Within r2SCAN+rVV10, C18H24CuN6O6 (P-1) is found to have an average net Bader charge per N atom of -1.33 e, an average net Bader charge per H atom of 0.23 e, an average net Bader charge per Cu atom of 1.08 e, an average net Bader charge per C atom of 0.49 e and an average net Bader charge per O atom of -1.27 e.
tin(II) carbonate (SnCO3) (Pnma) was studied in r²SCAN, where its average net Bader charge per Sn atom equals 1.51 e, its average net Bader charge per C atom equals 2.34 e and its average net Bader charge per O atom equals -1.28 e.
Within r²SCAN, La5Fe2Ag (I4/mcm) is found to have an average net Bader charge per La atom of 0.85 e, an average net Bader charge per Fe atom of -1.34 e and an average net Bader charge per Ag atom of -1.56 e.
Rb2Li2HfSe4 (C2/m) was studied in r2SCAN+rVV10, where its average net Bader charge per Rb atom equals 0.79 e, its average net Bader charge per Li atom equals 0.86 e, its average net Bader charge per Hf atom equals 2.14 e and its average net Bader charge per Se atom equals -1.36 e.
Within r²SCAN, Hf3Fe2 (P4/mmm) is found to have an average net Bader charge per Hf atom of 0.87 e and an average net Bader charge per Fe atom of -1.31 e.
Within r²SCAN, Cs13Rb (R-3) is found to have an average net Bader charge per Cs atom of 0.06 e and an average net Bader charge per Rb atom of -0.74 e.
Within r²SCAN, CoRuRh2 (Pmmm) is found to have an average net Bader charge per Co atom of 0.37 e, an average net Bader charge per Ru atom of 0.11 e and an average net Bader charge per Rh atom of -0.24 e.
Within r²SCAN, MgCu5 (R32) is found to have an average net Bader charge per Mg atom of 1.58 e and an average net Bader charge per Cu atom of -0.32 e.
Within r²SCAN, Cu2Au2Sn (P4/mbm) is found to have an average net Bader charge per Cu atom of 0.32 e, an average net Bader charge per Au atom of -0.57 e and an average net Bader charge per Sn atom of 0.50 e.
AuSn2Bi (R3m) was studied in r2SCAN+rVV10, where its average net Bader charge per Au atom equals -0.87 e, its average net Bader charge per Sn atom equals 0.46 e and its average net Bader charge per Bi atom equals -0.06 e.
Within r²SCAN, YPtGe (Pnma) is found to have an average net Bader charge per Y atom of 1.78 e, an average net Bader charge per Pt atom of -1.54 e and an average net Bader charge per Ge atom of -0.23 e.
Within r2SCAN+U, KMnCl2F (P4/mmm) is found to have an average net Bader charge per K atom of 0.88 e, an average net Bader charge per Mn atom of 1.55 e, an average net Bader charge per Cl atom of -0.80 e and an average net Bader charge per F atom of -0.83 e.
Within r²SCAN, Sc2Rh5InGe2 (P4/mbm) is found to have an average net Bader charge per Sc atom of 1.68 e, an average net Bader charge per Rh atom of -0.80 e, an average net Bader charge per In atom of 0.49 e and an average net Bader charge per Ge atom of 0.08 e.
Within r²SCAN, Sc2NbCo5Si2 (P4/mbm) is found to have an average net Bader charge per Sc atom of 1.60 e, an average net Bader charge per Nb atom of 1.03 e, an average net Bader charge per Co atom of -0.81 e and an average net Bader charge per Si atom of -0.09 e.
Within r²SCAN, LiScNiSi (F-43m) is found to have an average net Bader charge per Li atom of 0.82 e, an average net Bader charge per Sc atom of 1.42 e, an average net Bader charge per Ni atom of -1.08 e and an average net Bader charge per Si atom of -1.17 e.
SrAg3Au9 (C2/m) was studied in r²SCAN, where its average net Bader charge per Sr atom equals 1.51 e, its average net Bader charge per Ag atom equals 0.18 e and its average net Bader charge per Au atom equals -0.23 e.
lithium cuprate (Li2CuO2) (Immm) was studied in r2SCAN+U, where its average net Bader charge per Li atom equals 0.88 e, its average net Bader charge per Cu atom equals 1.05 e and its average net Bader charge per O atom equals -1.41 e.
Ag6TaVSe8 (P-4m2) was studied in r2SCAN+rVV10, where its average net Bader charge per Ag atom equals 0.28 e, its average net Bader charge per Ta atom equals 1.73 e, its average net Bader charge per V atom equals 1.40 e and its average net Bader charge per Se atom equals -0.60 e.
TiCu2Al3 (Cmmm) was studied in r²SCAN, where its average net Bader charge per Ti atom equals 0.95 e, its average net Bader charge per Cu atom equals -1.00 e and its average net Bader charge per Al atom equals 0.35 e.
Within r²SCAN, La11Mg9Pd4 (Cmmm) is found to have an average net Bader charge per La atom of 0.90 e, an average net Bader charge per Mg atom of -0.17 e and an average net Bader charge per Pd atom of -2.11 e.
Y7AuS5 (Cmcm) was studied in r²SCAN, where its average net Bader charge per Y atom equals 1.61 e, its average net Bader charge per Au atom equals -2.67 e and its average net Bader charge per S atom equals -1.73 e.
BaPrMn2O6 (P4/mmm) was studied in r2SCAN+U, where its average net Bader charge per Ba atom equals 1.57 e, its average net Bader charge per Pr atom equals 2.25 e, its average net Bader charge per Mn atom equals 1.90 e and its average net Bader charge per O atom equals -1.27 e.
Tb3NiGe2 (Pnma) was studied in r²SCAN, where its average net Bader charge per Tb atom equals 1.43 e, its average net Bader charge per Ni atom equals -0.93 e and its average net Bader charge per Ge atom equals -1.68 e.
La5YMg4 (P4/mmm) was studied in r²SCAN, where its average net Bader charge per La atom equals 0.53 e, its average net Bader charge per Y atom equals -0.17 e and its average net Bader charge per Mg atom equals -0.62 e.